With HSE, we obtain for SnGe (F-43m) (external pressure of 2 GPa) (remark: doubtful) a calculated band gap Eg of 0.28 eV.

Calculations on MnCo2Sn3 (Cmmm) (-1% isotropic strain within the (100) plane) with HSE (remark: doubtful: it relaxed to a cell whose proportions differ from the given one's by over 8%) yield a V/N of 19.3 Å3/atom.

With Stillinger-Weber (force field), we obtain for CdZn2S3 (I-4m2) a GH of 29.75 GPa, a Hill-averaged Young's modulus of 78.89 GPa, an elastic constant C11 of 134.2 GPa, an elastic constant C12 of 44.37 GPa, an elastic constant C13 of 54.87 GPa and an elastic constant C33 of 104.8 GPa.

Calculations on Mg2SiTe4 (I-42m) with DFT-LDA yield a calculated band gap Eg of 1.47 eV.